B3 aluminium phosphide, nickel interstitial, neutral; HSE06; separation between the nickel atom and each of its 4 nearest phosphorus atoms: 2.39 angstrom; separation between the nickel atom and each of its 6 nearest aluminum atoms: 2.73 angstrom